DFT results

With r2SCAN meta-GGA, we obtain for a (110) film of InSb (about 9 Å thick, with P for the outermost Sb) a CBM depth below vacuum of 4.3 eV.